First-principles data

Compound; Symmetry; System; Method; Remark; Principal ⁶³Cu hyperfine value (smallest in size) [MHz]; Principal ⁶³Cu hyperfine value (middle in size) [MHz]; Principal ⁶³Cu hyperfine value (largest in size) [MHz]; Core-polarization part of the isotropic ⁶³Cu hyperfine coupling [MHz]
alpha-Al2O3; R-3c; C on O's site next to interstitial Cu, charge +1, spin 1, about C1 symmetry, nucleus: Cu with 1 C at 1.89 Å, 5 O at 1.98 to 2.11 Å and 2 Al at 2.21 to 2.27 Å, part of the defect, 1.89 Å from the atom with the most spin; HSE06; "transition-metal guests' couplings missed their lab check; much of the isotropic part may be the PAW potential's error; the orbital term is left out, and may be large"; -52.3; 62.6; 339; -65.9
low quartz (silica); -; zirconium substitutional on silicon neighboring interstitial copper, charge +2, spin 1/2, about C1 symmetry, nucleus: Cu with 4 O at 1.88 to 2.28 Å, part of the defect and with the most spin; HSE06; "transition-metal guests' couplings missed their lab check; much of the isotropic part may be the PAW potential's error; the orbital term is left out, and may be large"; -42.0; -517; 520; -234